Formula; Space group; System; Method; Remark; Net spin moment of the cell [μB]; Largest spin moment on one atom [μB]
rhombohedral Ba3Cr2S6; R-3c; N incorporated on the S sublattice, 1 in every 24 substituted; DFT-PBEsol; not the ground state; 21; 2.966